Computed values

Q: What does PET-OMat-S (machine-learned potential) give for MnFe2Al3 in P4/mmm (at 12 GPa)?
A: The cell volume per atom is 11.4 Å³ per atom.

Task: estimate the PET-OMAD-S (machine-learned potential) result for MgCd3S3Se in Cm.
Answer: cell volume per atom 25.0 Å³ per atom